DFT results

Formula  Space group  System  Method  Remark  Result
GdOs₂Al₂B(001) slab  P4/mmm, no. 123  -  r²SCAN  on (001), next to Gd  dissociation barrier of adsorbed CH₄ (r2SCAN) 0.77 eV; r2SCAN activation energy for CH₄ dissociation from the gas phase 0.548 eV; ETS for CH₄ dissociation in r2SCAN 0.55 eV
Y7Te2  Pnma  (100) surface  r²SCAN  on (100), next to Y  dissociation barrier of adsorbed CH₄ (r2SCAN) 0.57 eV; r2SCAN activation energy for CH₄ dissociation from the gas phase 0.438 eV; r2SCAN dissociative adsorption energy of CH₄ (adjacent fragments) -1.35 eV; ETS for CH₄ dissociation in r2SCAN 0.44 eV